Simulation summary

Crystal  Symmetry  Case  Method  Remark  Result
the reaction CH3C* → CH2C* + H* on Al-terminated γ-TiAl(110)  -  -  harmonic transition-state theory on RPBE//rev-vdW-DF2  -  log10 of the rate constant of the forward reaction in s⁻¹ at 200 °C 2.7; log10 of the rate constant of the forward reaction in s⁻¹ at 300 °C 4.3; log10 of the rate constant of the forward reaction in s⁻¹ at 400 °C 5.5; log10 of the reverse rate constant in s⁻¹ at 300 °C, per site at unit coverages 5.0
Si(001)/SiO2/HfO2 structure with aluminum incorporated in the gate dielectric  -  O atom (bonded to 2 Si at 1.62 to 1.64 Å with an angle of 157°; 2.1 Å into the amorphous SiO2 from the Si/SiO2 interface at the channel's lower face) in a stack  r2SCAN ΔSCF on HSE06 geometries  atoms' shifts narrowly missed their lab check; one small model of the interface  O 1s binding energy shift with respect to the average peak position within the amorphous SiO2 on the upper surface of the channel 0.12 eV
gaseous LaCl2(NEtMe)  -  name: dichloro(ethylmethylamido)lanthanum  ωB97M-V//ωB97X-D3(BJ)  not checked against measurements  IE_v 8.27 eV; first adiabatic ionization energy 7.51 eV; EA (vertical) 0.75 eV; adiabatic EA 0.84 eV; vertical photodetachment energy of the anion 0.98 eV
the gas-phase reaction SiCl(NH2)3 → SiCl(NH2)2 + NH2  -  -  PBE0-D3(BJ)  -  length of the Si-N bond to the dissociating ligand before dissociation 1.705 Å; sum of Wiberg-Mayer bond orders to the leaving ligand 0.86; inverse compliance constant of the breaking bond 409 N/m; total Bader charge of the departing ligand in the reactant complex -0.78 e; electronic dissociation energy with fragments kept at their geometries in the reactant 469 kJ/mol
Al solute at the Σ9 (111)/(-1-15)[1-10] asymmetric tilt GB in fcc Cu  -  substituting on the most open Cu site, one solute atom per 1.00 nm²  r²SCAN  this method missed its lab check  energy change on moving the solute from a substitutional site in bulk Cu to the segregation site -0.16 eV
gas-phase dissociative electron attachment e⁻ + BH(OMe) → BH⁻ + OCH3  -  -  ωB97M-V//ωB97X-D3(BJ)  not checked against measurements  thermodynamic threshold energy at 0 K 4.86 eV
amorphous multicomponent oxide with In, Ga and Zn cations in a mole ratio of 1:3:6  -  O atom (bonded to 1 Ga and 2 Zn; 2.81 Å from the defect) at an O vacancy (charge +2; the missing O was bonded to 2 Ga and 1 Zn; nearest metals Ga at 1.8 Å, Zn at 2.0 Å, Ga at 2.7 Å, Zn at 3.0 Å and Zn at 3.5 Å)  r²SCAN  such values missed their lab check; a learned potential made the glass; includes a lasting rearrangement of the glass; the sign means little, as η is near 1  C_Q(¹⁷O) 3.76 MHz; η (EFG) 0.90
O interstitial defect in amorphous InGaZnO4, cooling rate = 270 K/ps  -  mean over sites  HSE06 (relaxed in HSE06)  a learned potential made the glass; not checked against measurements, and a related check on crystals missed  effective two-electron correlation energy (U_eff) -0.54 eV
methylated a-SiO2 representing SiOCH, with surface densities of 2.8 nm⁻² for Si-CH3 and 1.4 nm⁻² for OH  -  reaction [C2H3O2]* + Ru(dmbd)(CO)3 → [C2H3O2]Ru(dmbd)(CO)2* + CO (Ru(dmbd)(CO)3 = tricarbonyl(2,3-dimethylbutadiene)ruthenium) at a full inhibitor layer of acetic acid (bound by AcOH + OH* → C2H3O2* + H2O; 0.7 per nm²), 1.45 nm² cell  HSE06-D3(BJ)//r2SCAN+rVV10  not checked against measurements; from a constrained structure, not a true saddle; one patch of a glass that a learned potential made; the slab may have a lower form  apparent activation energy relative to the separated reactants 1.28 eV; activation barrier from the adsorbed state 1.96 eV
gas-phase dissociation GeCl3(dmae) → GeCl2(dmae) + Cl  -  dmae: 2-dimethylaminoethoxo  PBE0-D3(BJ)//ωB97X-D3(BJ)  not checked against measurements  bond dissociation energy at 0 K 3.49 eV
zinc-blende AlAs  F-43m  H on As's site, neutral, H relaxed off the site, like an interstitial beside a vacancy, 1e20 defects/cm³  r2SCAN + T-matrix and Boltzmann transport  this method missed its lab check  lattice thermal conductivity κ_L at 300 K in the mass-only approximation for defect scattering 55.5 W m⁻¹ K⁻¹; lattice thermal conductivity at 300 K with defect scattering from force-constant changes only 24.7 W m⁻¹ K⁻¹
AlN(10-10), with one NH2 on each top Al and one H on each top N, after adsorbing 2.2 HF per nm²  -  0.93 nm² cell  HSE06//r2SCAN+rVV10  -  vacuum-level shift ΔE_vac from the unmodified surface, with the slab-interior potential as reference 0.27 eV
wz-AlN:Ca,Zr with 8.33% Ca and 8.33% Zr as percentages of all cation sites  -  stress-free, one quasi-random Al40Ca4Zr4N48 cell, single domain  r2SCAN+rVV10  -  frozen-ion piezoelectric constant e33 -0.48 C/m2; ionic contribution to the piezoelectric coefficient e33 2.22 C/m2; clamped-ion component C33 of the elastic tensor 416 GPa
gas-phase ion-pair formation e⁻ + La(iPrCp)3 → La(iPrCp)2⁺ (rearranged) + iPrCp⁻ + e⁻  -  -  B2GP-PLYP-D3(BJ)//ωB97X-D3(BJ)  not checked against measurements  thermodynamic threshold energy at 0 K 6.84 eV
isolated neutral Li–Os atom pair  -  lowest electronic state found, relative to the separate atoms  scalar-relativistic MP2  not checked against measurements  pair potential V(r) at r = 0.4 Å 707.9 eV; pair potential V(r) at r = 0.45 Å 506.0 eV; pair potential V(r) at r = 0.5 Å 368.4 eV; pair potential V(r) at r = 0.6 Å 205.4 eV
Nd-doped layered hexagonal AlN (16.7% of cation sites, layers held flat)  -  stress-free, one quasi-random Al40Nd8N48 cell  r2SCAN+rVV10  -  volume per cation site 22.75 Å3; axial ratio 1.308